r2SCAN+rVV10 gives the reaction La-O + HCl → La-Cl + H-O of one molecule with one La-O bond in La2O3 glass (at one 2.82 Å bond picked as typical, with the attacked La bonded to 6 O, and the leaving O to 5 La at angles of 81°, 85°, 93° and 175° to the bond) (remark: this method missed its lab check on reaction energies; a learned potential made the glass; other bonds change too; the search is unsure in glasses with a metal; the molecule falls apart with no barrier; the attacked bond doesn't fully break) a free energy change of the reaction at 25 °C with every gaseous species at 1 bar of -1.25 eV, a free energy change of the reaction at 400 °C with every gaseous species at 1 bar of -0.64 eV and a free energy change of the reaction at 900 °C with every gaseous species at 1 bar of 0.16 eV.